Computed values

ZrCr2N3 (P-3m1) by PET-OMat-S (machine-learned potential) -> C44 127.6 GPa, Poisson's ratio (Voigt–Reuss–Hill average) 0.214, longitudinal wave speed c_L in a polycrystal 7.316 km/s, S-wave velocity of the polycrystalline material 4.413 km/s, Debye temperature from elastic constants 675.6 K
In4AlP4Bi (Cm) by TPSS (remark: doubtful: it includes the strain energy of another functional's geometry) -> formation energy per atom -0.2 eV per atom